DFT results

When the point defect S_N in beta-Si3N4 (Wyckoff position 2c, coordinated by 3 Si at an average distance of 1.73 Å) is calculated with DD-RSH-CAM (remark: this method missed its lab check), the highest stable charge is 1 e and the lowest stable charge is -1 e.